Computed values

At the HISS level, a (100)-oriented AuAg2Sn surface (No. 119) (slab thickness = 6.5 Å) shows a density of states within about 0.2 eV of the Fermi level of 0.250 states/eV per atom.